compound, symmetry, functional, formation energy [eV/atom]
Sn3Rh2Ti3, "P-62m, #189", r2SCAN, -0.54
AgPdSrBa, "F-43m, #216", r2SCAN, -0.36